Computed values

1. B2 Mn1 (space group P6/mmm), (112̄0) surface plane, 6.0 Å thick film: PBE (remark: not the ground state) γ_surf 2.31 J/m²
2. scacchite (MnCl2) (space group R-3m), sheet, 2 layers: PBEsol (remark: not the ground state) electron affinity (EA) 4.38 eV
3. ordered Ge₀.₈₇₅Si₀.₁₂₅ (space group R3): PBE (remark: doubtful) mean density of states in a window of roughly ±0.4 eV centred on E_F 0.188 states/eV per atom
4. Al1 H6 La1 (space group R3̄m), (112̄0) surface plane, 12.9 Å thick film: HSE06@PBE ionization potential (IP) 5.90 eV